Q: What does DFT (r2SCAN) give for Ta3Fe4Ga (space group R-3m)?
A: The electrons per atom (filled shells, Ga 4p) is 2.7 and the band centre from the Fermi level (filled shells, Ga 4p) is -3.67 eV.